Computed values

[PET-OMAD-S (machine-learned potential)] Hg2Al in P21/m, on the lattice of Ag2Al (remark: without LO-TO splitting): top optical phonon = 375 cm⁻¹